First-principles data

With vdW-DF3-opt2, we obtain for a neutral silver-site vacancy in cubic Pd6Ag2B in Fm-3m, No. 225 (36-atom cell) (remark: doubtful) an electronic density of states near the Fermi level (within about 0.4 eV) of 0.643 states/eV per atom.